Simulation summary

Co3Ni [P63/mmc] / r²SCAN / Co magnetic moment 1.94 Bohr magnetons / Ni magnetic moment 0.71 Bohr magnetons
Cu3Cr2O8 [P-1] / r2SCAN+U / Cr magnetic moment -0.59 Bohr magnetons
Fe4Pd15Zn [P4/mmm] / r²SCAN / Zn magnetic moment -0.03 Bohr magnetons
Fe2NiAu [P4/mmm] / r²SCAN / Fe magnetic moment 3.09 Bohr magnetons / Ni magnetic moment 0.83 Bohr magnetons / Au magnetic moment 0.14 Bohr magnetons